[EAM (force field)] FeNi5Pd2 (space group I4/mmm): shear modulus (Hill average) = 52.92 GPa, Young's modulus (Hill average) = 141.8 GPa, elastic constant C11 = 196.1 GPa, elastic constant C12 = 122.0 GPa, elastic constant C13 = 132.7 GPa, elastic constant C33 = 165.8 GPa
[rVV10] Hf2PtS6 (space group C2/m), at 6 GPa: theoretical band gap = 0.68 eV
[PBEsol] PtNi2Ge4 (space group R-3m), +2.4% biaxial strain in the (0001) plane: volume = 15.7 Å³ per atom
[PBEsol] InYZn (space group C2/m): volume = 21.8 Å³ per atom
[SCAN] AsCdP (space group C2): density of states within about 0.2 eV of the Fermi level = 0.278 states/eV per atom
[PBEsol] Co5IrNi (space group Cmmm): volume = 11.0 Å³ per atom
[rev-vdW-DF2] AgNb2Te4 (space group P3m1): volume = 25.8 Å³ per atom
[r2SCAN] C3KMnN3 (space group Fm-3m): net moment = 0.12 μB per atom
[rSCAN] Fr3Cs2AgSbP (space group R3m): theoretical smallest direct gap = 1.363 eV
[BLYP] ordered Zr1.5Ti1.5Pb (space group P-6m2): density of states within about 0.2 eV of the Fermi level = 1.104 states/eV per atom
[PBEsol] Ge2NiPtTi2 (space group R3m) (remark: doubtful): static permittivity = 26.6
[r2SCAN] HgCd2SSe2 (space group Imm2): energy of formation = -0.59 eV per atom